Computed values

According to HSE06, F_O in amorphous In-Ga-Zn-O (In:Ga:Zn = 2:3:1) (mean over 4 sites with 2 In + 2 Ga around the replaced O) (remark: a learned potential made the glass; not checked against measurements; some of its traps are shallow in r2SCAN, and may ionise in a larger cell) has a (+1/−1) transition level below the conduction band of -0.63 eV.

According to DD-PBE0, hydrogen interstitial defect in amorphous In-Ga-Zn oxide of metal composition In:Ga:Zn = 1:1:4 (156-atom sample no. 4) (remark: a learned potential made the glass; not checked against measurements) has a depth of the (+1/-1) level below the conduction band edge with each charge state at its most stable site and only the hydride counted at -1 of -0.12 eV and a defect level +1/-1 below EC (positive = below the CBM), with each charge state at its minimum-energy site of 0.39 eV.

At the HSE06 level, oxygen interstitial defect in amorphous In-Ga-Zn oxide of metal composition In:Ga:Zn = 1:1:2 (at a site where it rests at charge 0 as a peroxide ion, with O bonded to Zn at 2.01 Å, In at 2.17 Å, and O bonded to Zn at 1.97 Å, In at 2.29 Å) (remark: a learned potential made the glass; not checked against measurements, and a related check on crystals missed; the RPA puts such levels lower in energy; one site in one model; includes a lasting rearrangement of the glass) shows a (0/−2) transition level below the conduction band of 0.92 eV.

At the r2SCAN level, the peroxide state of self-trapped holes (charge +2) in amorphous In-Ga oxide with cation ratio In:Ga = 3:1 (on atoms within a few Å of an O site at the top of the valence band, originally bonded to In at 2.05 Å, In at 2.14 Å, In at 2.19 Å) (remark: a learned potential made the glass; not checked against measurements, and a related check on crystals missed; one site in one model) shows a (+2/0) transition level below the conduction band of 0.93 eV and a (+2/0) transition level above the valence band of 0.28 eV.